With DFT (PBEsol), we obtain for Y2AuIr [Fm-3m] a bulk modulus K of 119 GPa. Calculations on Sc$_3$Hf$_2$TaIr$_6$ [Cmmm] with DFT (r2SCAN) yield a bulk modulus K of 184 GPa. With PET-OMat-S (machine-learned potential), we obtain for BaZn2Si [R3m] a bulk modulus K of 41 GPa. With PET-OMat-S+D3(BJ) (machine-learned potential), we obtain for Cd5MgSe4Te2 [P3m1] a bulk modulus K of 45 GPa. Calculations on Ta$_2$Co$_3$NiSi$_4$ [C222] with DFT (r2SCAN) yield a bulk modulus K of 227 GPa. Calculations on Rh$_5$TlAl$_4$ [P4/mmm] with PET-OMat-S (machine-learned potential) yield a bulk modulus K of 166 GPa. Calculations on titanium dioxide [Fd$\bar{3}$m] with rigid-ion Morse (force field) yield a bulk modulus K of 92 GPa. As measured, TiO2 (rutile, P42/mnm) has a bulk modulus of 216 GPa. Calculations on PuMg$_2$ [Fd$\bar{3}$m] with DFT (r2SCAN) (remark: doubtful) yield a bulk modulus K of 36 GPa. Calculations on Co$_3$Ga$_2$B$_2$ [Cmmm] with DFT (PBEsol) yield a bulk modulus K of 203 GPa. With PET-MAD-S 1.6 (machine-learned potential), we obtain for Zr$_3$Ta$_3$Ir$_2$ [Pmm2] a bulk modulus K of 151 GPa. Calculations on Nb$_6$NiGa [Pm$\bar{3}$] with SevenNet-0 (machine-learned potential) yield a bulk modulus K of 165 GPa. Calculations on MnFe$_6$Ga$_6$ [Immm] with PET-OMat-S (machine-learned potential) yield a bulk modulus K of 119 GPa. With PET-OMat-S (machine-learned potential), we obtain for AgCu4PtSn2 [Pmm2] a bulk modulus K of 109 GPa. Calculations on Hf$_3$Ta$_2$CrN$_6$ [P3m1] with MACE-MPA-0 (machine-learned potential) yield a bulk modulus K of 289 GPa. With PET-OMAD-S (machine-learned potential), we obtain for Au6ZnGa [P-6m2] a bulk modulus K of 146 GPa. With MACE-MPA-0 (machine-learned potential), we obtain for Mn$_4$Fe [I4/m] (remark: doubtful: it relaxed to a cell whose proportions differ from the given one's by over 8%) a bulk modulus K of 124 GPa. Calculations on KCdInCl$_6$ [P312] with PET-MAD-S 1.6+D3(BJ) (machine-learned potential) yield a bulk modulus K of 20 GPa. Calculations on SrPd$_5$ [F$\bar{4}$3m] with hybrid DFT (HSE06) yield a bulk modulus K of 109 GPa. Calculations on germanium dibromide [P$\bar{3}$m1] with r2SCAN+rVV10 yield a bulk modulus K of 19 GPa. With DFT (r2SCAN), we obtain for Ti3V2N4 [C2/m] (at 4 GPa) a bulk modulus K of 275 GPa. Calculations on Zr$_2$TaVGe$_2$ [Immm] with MACE-MPA-0 (machine-learned potential) yield a bulk modulus K of 142 GPa. Calculations on C$_2$H$_5$F$_6$N$_2$As [P2$_1$/c] with rVV10 yield a bulk modulus K of 19 GPa. Calculations on InScN2 [Pmc21] with DFT (PBEsol) yield a bulk modulus K of 139 GPa. With DFT (r2SCAN), we obtain for CaNiCoC$_2$ [I$\bar{4}$m2] a bulk modulus K of 140 GPa. With MACE-MPA-0 (machine-learned potential), we obtain for NbPtIn [P$\bar{6}$2m] a bulk modulus K of 151 GPa. Calculations on Zr$_6$SiP$_2$ [P$\bar{6}$2m] with DFT (PBEsol) yield a bulk modulus K of 145 GPa. With SevenNet-l3i5 (machine-learned potential), we obtain for Ir$_3$AgCu$_4$ [Pmm2] a bulk modulus K of 187 GPa. With MACE-MPA-0 (machine-learned potential), we obtain for CaIn$_5$O$_8$ [F$\bar{4}$3m] a bulk modulus K of 111 GPa. With EAM (force field), we obtain for FeCo$_3$Ni$_2$ [Cmmm] a bulk modulus K of 168 GPa. Calculations on Cu$_2$B$_2$SSe$_3$ [C2] (C2 site ordering, fraction of unlike pairs = 42%) with MACE-MPA-0+D3(BJ) (machine-learned potential) yield a bulk modulus K of 100 GPa. Calculations on Sr$_3$PtIn$_3$Sn$_2$ [P$\bar{6}$2m] with PET-OMat-S (machine-learned potential) yield a bulk modulus K of 43 GPa. Calculations on indium(I) selenide [Pn$\bar{3}$m] with SOGGA11 yield a bulk modulus K of 11 GPa.